DFT results

| crystal | symmetry | case | method | result |
|---|---|---|---|---|
| BaSrO2 | P4/mmm, no. 123 | - | AM05 | calculated E_g 2.2 eV |
| Hf2NbSe2Te4 | P3m1, no. 156 | +1% [11-20] uniaxial strain | TM | electronic DOS in a window of about ±0.2 eV centered on the Fermi energy 0.405 states/eV per atom |